PbSiF6 (lead silicofluoride) (R-3) | SevenNet-0 (machine-learned potential) | lowest optical phonon at the zone centre (negative if imaginary) 83.23 cm⁻¹